DFT results

According to B3LYP, RuGaF₆ (R-3, rhombohedral) (remark: doubtful) has a calculated maximum gap around the Fermi energy of 2.865 eV.